SiI3* dissociation to SiI2* and I* on NiSi(010) with mixed Ni/Si termination (indexed with b < a < c) by rev-vdW-DF2 (remark: this method missed its lab check; an adsorbate has partly split) → ETS − EIS, with the adsorbed reactant as initial state 0.16 eV
hafnium oxide (HfO2) [P4_2/nmc, #137], Rh at the Hf position by r2SCAN → distance between Rh and its nearest neighbor O in the +4 charge state 1.88 angstrom, off-center displacement of Rh (charge state +4) 0.39 angstrom, distance between Rh and its nearest neighbor O in the +3 charge state 1.91 angstrom, off-center displacement of Rh (charge state +3) 0.30 angstrom, distance between Rh and its nearest neighbor O in the +1 charge state 1.87 angstrom, off-center displacement of Rh (charge state +1) 0.35 angstrom
Ag diffusion along the Σ11 (113)[1-10] symmetric tilt grain boundary in fcc Cu by r2SCAN (remark: this method missed its lab check) → energy of substitutional Ag relative to the lowest-energy Ag configuration there 0.00 eV, relative energy of the substitutional Ag–vacancy pair on Cu sites, referenced to the most stable Ag state there 0.68 eV
amorphous In-Ga-Zn-O (In:Ga:Zn = 2:1:3), O atom (bonded to 2 In and 1 Zn; 3.13 Å from the defect) at an O vacancy holding one H (charge +1; as H on metal; the missing O was bonded to 3 In; nearest metals In at 2.1 Å, In at 2.2 Å, In at 2.6 Å, Ga at 2.7 Å and Ga at 3.2 Å) by LAK on r2SCAN geometries (remark: such values missed their lab check; a learned potential made the glass) → ¹⁷O C_Q 2.82 MHz
tantalum nitride (TaN) [P-6m2, #187], decohesion at a (10-10) layer of interstitial carbon atoms, WC-type, C at 2.95 atoms/nm² (1 per 4 primitive cells of the plane), neutral cell, cleavage between planes 1.70 Å apart, N outermost on one fracture face and Ta on the other by r2SCAN+rVV10 on r2SCAN geometries (remark: not checked against measurements; r2SCAN probably overstates the clean faces' magnetism; the clean faces are a reconstruction, which may need heat to form) → E_seg per C atom (bulk → relaxed cleavage surface, negative values weaken cohesion) -2.64 eV, relative change in relaxed work of separation with respect to the pure crystal -25.3 %, relaxed work of separation W_sep (both surfaces combined) 3.69 J/m^2
ordered Ga0.25Al0.75P [P-43m, #215], B in an interstitial position, ordered phase of the alloy by r2SCAN → Bader charge on B for defect charge state q = +3 0.30 e, Bader charge on B for defect charge state q = +1 0.13 e, Bader charge on B for defect charge state q = 0 0.21 e, Bader charge on B for defect charge state q = -1 -0.62 e
(101)-oriented alpha-cristobalite SiO2 with 4.9 Q3 Si-OH surface sites per nm², band of the Zr-O stretch of OH bonded to Hf and Zr (mixed with the Hf-O stretch of O bonded to Hf and Zr; one mode per cell) at the reacting site after the step Zr-O-H* + Hf(NMe2)4 → Zr-O-Hf(NMe2)3* + HNMe2 (earlier: ZrCl4 binds at O-H and loses Cl as HCl, then H2O replaces the grafted group's Cl with OH, releasing HCl (three times)), lateral cell size 1.6 nm² by rev-vdW-DF2 (remark: such values missed their lab check in r2SCAN+rVV10; the product may have lower forms; less sure, as it couples to atoms that were held) → wave number (harmonic) 520 1/cm
amorphous In-Ga-Zn-O (In:Ga:Zn = 3:2:1), Ga atom (bonded to 4 O at 1.84 to 1.91 Å), sample 5, generated by quenching, no defect introduced by r2SCAN with semicore states (remark: such values missed their lab check; a learned potential made the glass) → C_Q (e²qQ/h) of ⁷¹Ga 16.6 MHz
a parallel bilayer of WSi2N4 in AbBcBbA BcCaCcB stacking, at +2% biaxial strain, sites lettered from the bottom, anions in capitals by LDA (remark: not checked against measurements) → interlayer distance between facing atomic planes 2.974 angstrom, Δφ (electrostatic potential in vacuum, above minus below) 182.6 mV, wavenumber of the rigid-layer shear mode 15.6 1/cm, wavenumber of the rigid-layer breathing mode 24.3 1/cm, avg. ESP at upper-layer atoms minus avg. ESP at lower-layer atoms 178.0 mV
Ag_5 cluster on β-Si3N4(10-10) with 4.5 NH2 and 4.5 NH groups per nm², lowest total energy among the structures sampled, no cluster-surface reaction by r2SCAN+rVV10 (remark: this method missed its lab check) → energy gain per atom on clustering of isolated adatoms (positive if clustering is favorable) 1.18 eV, E_detach (one atom to an isolated adatom) 0.91 eV, per-atom energy with the bulk metal as zero 1.27 eV, energy released per atom on forming the adsorbed cluster from free gas-phase atoms (positive if exothermic) 1.90 eV, energy required to break up into separate 3- and 2-atom clusters on the surface 0.50 eV
octafluorocyclobutane adsorbed on fluorinated β-Ga2O3(010), with 2.9 terminal F and 8.7 bridging F per nm², molecular adsorbate, areal density 0.73 nm⁻² by RPBE-D3//r2SCAN+rVV10 (remark: not checked against measurements; the surface is metastable, as it has a lower form) → electronic adsorption energy ΔE_ads, exothermic negative -0.23 eV
the gas-phase reaction Pt(C5Me5)Me3 → Pt(C5Me5)Me2 + Me by a collision-limit estimate on PBE0-D3(BJ) (remark: not checked against measurements) → log10 of an upper bound on the high-pressure rate constant in s⁻¹ at 300 °C 0.1, log10 of an upper bound on the high-pressure rate constant in s⁻¹ at 400 °C 2.9
P63mc 4H-SiC with 1.56% substitution of C by Te (7.6×10²⁰ cm⁻³), neutral periodic dopants at a hexagonal site (4 Si neighbours), undoped r2SCAN lattice, m site symmetry, no spin-orbit by TASK on r2SCAN geometries (remark: not checked against measurements; another form is close in energy, and other methods may prefer it) → calculated gap between occupied and unoccupied bands of the doped supercell at the sampled k-points 0.507 eV
As_Ti in C49-TiSi2(021) (Si termination, site depth 4.5 Å), axes a < c < b, As relaxes off the site by RPBE on rescaled rev-vdW-DF2 geometries (remark: the same calculation in rev-vdW-DF2 missed its lab check on pure metals; the real surface would probably be partly covered by its own adatoms; metastable, as a structure with a displaced host atom lies lower) → substitutional incorporation energy (As source: gaseous AsH3 minus 3/2 H2, Ti sink: crystalline Ti) 3.95 eV
fluorite calcium fluoride, Y-O pair (Y(Ca)–O(F)), lowest formation energy configuration for each q by HSE06 (remark: not checked against measurements) → trap level Et − Ev (0/+1) 3.17 eV, pressure coefficient of the (+1/0) transition level relative to the valence band maximum -12 meV/GPa, pressure coefficient of the energy separation from the (+1/0) level up to the CBM 88 meV/GPa
clean Mo(110), surface Mo atom (bonded to 10 Mo, and to 3 C and Co of the adsorbate; 0.5 Å above the adsorbate-free surface's top heavy atom) beside intact adsorbed dicobalt hexacarbonyl tert-butylacetylene, adsorbate coverage of 0.65 per nm² by r2SCAN+rVV10 (remark: partly dissociated, with a bond stretched by over 18%) → length of the shortest molybdenum–molybdenum bond 2.78 angstrom, largest bond length d(Mo–Mo) 3.44 angstrom, d_min(Mo_surf–C_ads) 2.08 angstrom, longest Mo–C bond length to the adsorbate 2.22 angstrom, Mo(surface)-Co(adsorbate) bond distance 2.65 angstrom